When Ga2CuAsTe2 (I-4m2, no. 119) (T = 300 K) is calculated with r2SCAN+rVV10, the phonon thermal conductivity (κph) is 14 W/(m·K), the lattice thermal conductivity κl in the absence of isotopic disorder is 14 W/(m·K), the lattice thermal conductivity κL for 100 nm grains is 6.5 W/(m·K), the phonon thermal diffusivity Dph is 9.0 mm²/s, the isochoric volumetric heat capacity is 1.55 MJ/(m³ K) and the heat-capacity-weighted anharmonic phonon linewidth as a percentage of frequency is 0.73.